First-principles data

At the DFT-r2SCAN level, Ni₅SrSi₃ [Cmcm] shows a Ni 3d PDOS per atom integrated over occupied states of 8.9, a normalized first moment of the occupied Ni 3d projected density of states about EF of -2.26 eV, a Si 3p PDOS per atom integrated over occupied states of 3.2 and a normalized first moment of the occupied Si 3p projected density of states about EF of -3.77 eV.
At the r²SCAN+U level, PbFe2(P2O7)2 [P-1] shows a shortest P–O bond length of 1.50 angstrom, a shortest Fe–O bond length of 1.96 angstrom and a shortest Pb–O bond length of 2.51 angstrom.
At the DFT-r2SCAN level, Ta4VSi3 [I4/mcm] shows an imaginary dielectric function ε2 (interband only) at 3 eV of 16 and an imaginary dielectric function ε2 (interband only) at 5 eV of 12.
At the DFT-r2SCAN level, CaLaMg [P4/nmm] shows a spectral reflectance R(λ) at 450 nm of 59 %, a spectral reflectance R(λ) at 550 nm of 68 %, a spectral reflectance R(λ) at 633 nm of 68 % and a spectral reflectance R(λ) at 650 nm of 68 %.